First-principles data

At the HSE06 hybrid DFT level, Ba6GaSb2 (P-62m) shows a calculated Eg of 0.00 eV.

At the HSE06 hybrid DFT level, a (110)-oriented film of Au3In3Sn2 (t_film ≈ 10 Å, surface ∥ parent {110}_tet, Sb replacing the outermost In) shows a calculated Eg of 0.00 eV.